Compound	Space group	Method	Mean density of states in a window of roughly ±0.2 eV centred on E_F [states/eV per atom]	Spin polarisation in the vicinity of the Fermi level [%]	Maximum local spin moment [μ_B]
Nb5Fe intermetallic	P4/mmm	hybrid DFT (HSE06)	0.832	3.52	2.841